{"compound": "TaSi2", "space_group": "P6222", "system": "Ag migration by the vacancy mechanism, on Ta's site, paired with a vacancy of Ta", "method": "optB86b-vdW on r2SCAN geometries", "remark": "not checked against measurements; an upper bound; a lower path may be missing; activation energies built on it missed their lab check", "migration barrier in all three dimensions [eV]": 5.35, "peak energy of the highest impurity–vacancy exchange step, measured from the most strongly bound impurity–vacancy pair [eV]": 3.76}